DFT (PBEsol) run on Hf3Cu4SiGe [P-6] finished: density of states N(E) averaged over approximately EF ± 0.2 eV = 0.325 states/eV per atom